First-principles data

Crystal, Space group, Theory, Remark, Result
Ce2PmSm3N6, C2/m, r2SCAN meta-GGA, -, N(E_F) 0.39 per eV per atom
CsNiI3, P63/mmc, r2SCAN+U+rVV10, -, m_h (∥ ab) 1.0 m_e; hole effective mass along c 1.5 m_e
NaBa3FeO6, R-3c, r2SCAN+U shifted to the HSE06 gap, -, "ordinary index n_o at 589 nm (E ⊥ c) 2.47; n (E ∥ c, λ = 589 nm) 2.48"
Sr3Zn4, Immm, r2SCAN meta-GGA, -, resistivity–mean free path product along the worst axis 20.5 ×10⁻¹⁶ Ω m²
RaBe2H6, C2/c, HSE06 hybrid DFT, -, "calculated min. direct gap 3.48 eV; calculated E_gap with SO coupling 3.48 eV; calculated direct gap E_g,dir with spin-orbit coupling included 3.48 eV"
AgInSn, Ima2, r2SCAN meta-GGA, "metallic, and in good metals electrons carry most of the heat", Wiedemann–Franz electronic thermal conductivity at 300 K 32 W/(m K); bulk-to-shear modulus ratio 4.00; longitudinal speed of sound 3.16 km s⁻¹; shear wave velocity 1.37 km s⁻¹; average speed of sound 1.55 km s⁻¹; characteristic Debye temperature Θ 162 K; amorphous limit of the lattice thermal conductivity 0.41 W/(m K)
SrMnTa2N4, Cmcm, r2SCAN meta-GGA, -, V_zz(Sr) -5.64 ×10²¹ V/m²; (V_xx − V_yy)/V_zz at the Sr site 0.64; abs(C_Q) for Sr 41.6 MHz; highest nuclear quadrupole resonance frequency of strontium 6.70 MHz; V_zz(Mn) -2.98 ×10²¹ V/m²; (V_xx − V_yy)/V_zz at the Mn site 0.51
Sr5PdPt, P2_1/m, r2SCAN meta-GGA, -, resistivity–mean free path product along the worst axis 77.4 ×10⁻¹⁶ Ω m²